Heusler AlZrPd2 in No. 225, r2SCAN-relaxed structure by HSE06 + Boltzmann transport with a constant relaxation time (remark: the same calculation in r2SCAN missed its lab check on Hall coefficients for a constant mean free path; the lattice has imaginary phonons at 295 K in one or more functionals) -> ordinary Hall effect (OHE) coefficient at 295 K (weak field, negative for electrons) 0.364 ×10⁻¹⁰ m³/C
Ti2Cu in I4/mmm, r2SCAN structure by r2SCAN + Boltzmann transport with a constant relaxation time (remark: this method missed its lab check on Hall coefficients for a constant mean free path) -> weak-field ordinary Hall coefficient at 295 K with the magnetic field along the a axis 6.85 ×10⁻¹⁰ m³/C, 295 K low-field ordinary Hall coefficient (B along c, electrons negative, holes positive) 0.811 ×10⁻¹⁰ m³/C, 295 K ordinary Hall coeff. (low field, avg. over directions, − for electrons, + for holes) 4.83 ×10⁻¹⁰ m³/C
tetragonal PdO in P42/mmc, r2SCAN structure by PBEsol + Boltzmann transport with a constant relaxation time (remark: the same calculation in r2SCAN missed its lab check on Hall coefficients for a constant mean free path; it has a gap, or nearly one, in some functional, so may be no metal; the mean Hall coefficient's sign depends on the scattering that is assumed) -> weak-field ordinary Hall coefficient at 295 K with the magnetic field along the a axis -14.9 ×10⁻¹⁰ m³/C, 295 K low-field ordinary Hall coefficient (B along c, electrons negative, holes positive) 15.5 ×10⁻¹⁰ m³/C, 295 K ordinary Hall coeff. (low field, avg. over directions, − for electrons, + for holes) -4.77 ×10⁻¹⁰ m³/C
low-temperature triclinic iridium ditelluride, relaxed using the r2SCAN functional, a the shortest axis and c the longest by LAK + Boltzmann transport with a constant mean free path (remark: the same calculation in r2SCAN missed its lab check; without dispersion, so weakly bound layers or chains may lie too far apart; the mean Hall coefficient's sign depends on the scattering that is assumed; so anisotropic that a polycrystal's value can lie far from the mean) -> 295 K ordinary Hall coeff. (low field, avg. over directions, − for electrons, + for holes) 3.19 ×10⁻¹⁰ m³/C
Ru2Sc in No. 194, r2SCAN-relaxed structure by LAK + Boltzmann transport with a constant mean free path (remark: the same calculation in r2SCAN missed its lab check; a component's sign depends on the scattering that is assumed; so anisotropic that a polycrystal's value can lie far from the mean) -> weak-field ordinary Hall coefficient at 295 K with the magnetic field along the a axis 2.14 ×10⁻¹⁰ m³/C, 295 K low-field ordinary Hall coefficient (B along c, electrons negative, holes positive) -1.49 ×10⁻¹⁰ m³/C, 295 K ordinary Hall coeff. (low field, avg. over directions, − for electrons, + for holes) 0.932 ×10⁻¹⁰ m³/C
Zn4Pd13La6 in No. 229, r2SCAN-relaxed structure by r2SCAN + Boltzmann transport with a constant relaxation time (remark: this method missed its lab check on Hall coefficients for a constant mean free path) -> ordinary Hall effect (OHE) coefficient at 295 K (weak field, negative for electrons) 6.43 ×10⁻¹⁰ m³/C
Ni16La7 in No. 121, r2SCAN-relaxed structure by r2SCAN + Boltzmann transport with a constant relaxation time (remark: this method missed its lab check on Hall coefficients for a constant mean free path) -> weak-field ordinary Hall coefficient at 295 K with the magnetic field along the a axis 8.54 ×10⁻¹⁰ m³/C, 295 K low-field ordinary Hall coefficient (B along c, electrons negative, holes positive) 1.86 ×10⁻¹⁰ m³/C, 295 K ordinary Hall coeff. (low field, avg. over directions, − for electrons, + for holes) 6.32 ×10⁻¹⁰ m³/C
In2Au in No. 225, r2SCAN-relaxed structure by r2SCAN + Boltzmann transport with a constant mean free path (remark: this method missed its lab check; the bands' parts of the mean Hall coefficient nearly cancel, so unequal scattering could change even its sign) -> ordinary Hall effect (OHE) coefficient at 295 K (weak field, negative for electrons) 0.601 ×10⁻¹⁰ m³/C
SnZnLa in No. 194, r2SCAN-relaxed structure by PBEsol + Boltzmann transport with a constant mean free path (remark: the same calculation in r2SCAN missed its lab check; the mean Hall coefficient's sign depends on the scattering that is assumed) -> weak-field ordinary Hall coefficient at 295 K with the magnetic field along the a axis -20.1 ×10⁻¹⁰ m³/C, 295 K low-field ordinary Hall coefficient (B along c, electrons negative, holes positive) -4.10 ×10⁻¹⁰ m³/C, 295 K ordinary Hall coeff. (low field, avg. over directions, − for electrons, + for holes) -14.8 ×10⁻¹⁰ m³/C
Pt5Al3 in Pbam, r2SCAN structure, axes c < a < b by r2SCAN with spin–orbit coupling + Boltzmann transport with a constant mean free path (remark: the same calculation in r2SCAN missed its lab check) -> weak-field ordinary Hall coefficient at 295 K with the magnetic field along the a axis -9.37 ×10⁻¹⁰ m³/C, low-field Hall coefficient R0 for H ∥ b at T = 295 K -4.54 ×10⁻¹⁰ m³/C, 295 K low-field ordinary Hall coefficient (B along c, electrons negative, holes positive) -1.68 ×10⁻¹⁰ m³/C, 295 K ordinary Hall coeff. (low field, avg. over directions, − for electrons, + for holes) -5.20 ×10⁻¹⁰ m³/C
Cd2Au4Ca in No. 139, r2SCAN-relaxed structure by r2SCAN with spin–orbit coupling + Boltzmann transport with a constant mean free path (remark: the same calculation in r2SCAN missed its lab check; a component's sign depends on the scattering that is assumed) -> weak-field ordinary Hall coefficient at 295 K with the magnetic field along the a axis 2.06 ×10⁻¹⁰ m³/C, 295 K low-field ordinary Hall coefficient (B along c, electrons negative, holes positive) 1.56 ×10⁻¹⁰ m³/C, 295 K ordinary Hall coeff. (low field, avg. over directions, − for electrons, + for holes) 1.89 ×10⁻¹⁰ m³/C
Ag2Y in No. 139, r2SCAN-relaxed structure by PBEsol + Boltzmann transport with a constant mean free path (remark: the same calculation in r2SCAN missed its lab check) -> weak-field ordinary Hall coefficient at 295 K with the magnetic field along the a axis -3.44 ×10⁻¹⁰ m³/C, 295 K low-field ordinary Hall coefficient (B along c, electrons negative, holes positive) 3.06 ×10⁻¹⁰ m³/C, 295 K ordinary Hall coeff. (low field, avg. over directions, − for electrons, + for holes) -1.27 ×10⁻¹⁰ m³/C
Pb3Lu5 in No. 193, r2SCAN-relaxed structure by r2SCAN with spin–orbit coupling + Boltzmann transport with a constant relaxation time (remark: the same calculation in r2SCAN missed its lab check on Hall coefficients for a constant mean free path) -> weak-field ordinary Hall coefficient at 295 K with the magnetic field along the a axis -27.2 ×10⁻¹⁰ m³/C, 295 K low-field ordinary Hall coefficient (B along c, electrons negative, holes positive) -4.30 ×10⁻¹⁰ m³/C, 295 K ordinary Hall coeff. (low field, avg. over directions, − for electrons, + for holes) -19.5 ×10⁻¹⁰ m³/C
In3Cs2 in No. 139, r2SCAN-relaxed structure by r2SCAN with spin–orbit coupling + Boltzmann transport with a constant mean free path (remark: the same calculation in r2SCAN missed its lab check; its Fermi surface is small, so slight doping could change this greatly; it has a gap, or nearly one, in some functional, so may be no metal; the mean Hall coefficient's sign depends on the scattering that is assumed; may not be converged; so anisotropic that a polycrystal's value can lie far from the mean) -> weak-field ordinary Hall coefficient at 295 K with the magnetic field along the a axis 1100 ×10⁻¹⁰ m³/C, 295 K low-field ordinary Hall coefficient (B along c, electrons negative, holes positive) -2080 ×10⁻¹⁰ m³/C, 295 K ordinary Hall coeff. (low field, avg. over directions, − for electrons, + for holes) 41.9 ×10⁻¹⁰ m³/C
rock-salt scandium monobismuthide by PBEsol + Boltzmann transport with electron-phonon scattering (remark: the same calculation in r2SCAN missed its lab check on Hall coefficients for a constant mean free path; without dispersion, so weakly bound layers or chains may lie too far apart) -> ordinary Hall effect (OHE) coefficient at 295 K (weak field, negative for electrons) 7.54 ×10⁻¹⁰ m³/C, phonon-limited Hall mobility μH at 295 K 43 cm2/V·s
CaPb in P4/mmm, r2SCAN structure by LAK + Boltzmann transport with a constant relaxation time (remark: the same calculation in r2SCAN missed its lab check on Hall coefficients for a constant mean free path; the lattice has imaginary phonons at 295 K in one or more functionals; the mean Hall coefficient's sign depends on the scattering that is assumed; so anisotropic that a polycrystal's value can lie far from the mean) -> weak-field ordinary Hall coefficient at 295 K with the magnetic field along the a axis 0.184 ×10⁻¹⁰ m³/C, 295 K low-field ordinary Hall coefficient (B along c, electrons negative, holes positive) -0.577 ×10⁻¹⁰ m³/C, 295 K ordinary Hall coeff. (low field, avg. over directions, − for electrons, + for holes) -0.070 ×10⁻¹⁰ m³/C